Computed values

Q: What does r²SCAN-D4//ωB97X-D3(BJ) give for the gas-phase dissociative ionization e⁻ + NEtMe2 → NMe2⁺ (rearranged) + C2H5 + 2 e⁻ (parent molecule: ethyldimethylamine)?
A: The thermodynamic energy threshold E_thr at 0 K is 8.84 eV.

Task: estimate the HSE06 on r²SCAN geometries result for an O atom (bonded to 4 In; 3.12 Å from the defect) at an O vacancy (charge 0; the missing O was bonded to 3 In and 1 Zn; nearest metals In at 2.0 Å, In at 2.2 Å, In at 2.5 Å, Zn at 3.3 Å and In at 3.5 Å) in amorphous In-Zn oxide (In:Zn = 5:1) (remark: such values missed their lab check; a learned potential made the glass; it may ionize in a larger cell).
Answer: ¹⁷O quadrupolar coupling constant C_Q -1.26 MHz

Task: estimate the HSE06 on r²SCAN+rVV10 geometries result for 2H-WS2 (P63/mmc) substitutionally doped with osmium to 7.7×10²⁰ cm⁻³ (4.17% of the tungsten sites) (bulk layered crystal, periodic array of neutral dopants, at the undoped r2SCAN+rVV10 lattice, site symmetry mm2, no spin-orbit coupling) (remark: not checked against measurements).
Answer: calculated undoped host band gap 1.576 eV and calculated minimum filled-to-empty band gap E_gap of the doped material across the Brillouin-zone sampling points 0.992 eV

Task: estimate the rev-vdW-DF2//r²SCAN+rVV10 result for the reaction O-BCl2* + H2O → O-BCl(OH)* + HCl (co-reactant's ligand exchange; following O-H* + BCl3 → O-BCl2* + HCl; the grafted B is bonded to two O of the surface) on hydroxylated m-HfO2(-111) with 2.3 terminal and 2.3 bridging OH per nm² (1.31 nm² cell) (remark: not checked against measurements; other bonds change too; the reference surface relaxed to a lower form).
Answer: ΔE_rxn (separated reactants → separated products) 0.30 eV, relative energy of the adsorbed product state before desorption (separated reactants = 0) -0.19 eV and desorption energy E_des of the gaseous product 0.49 eV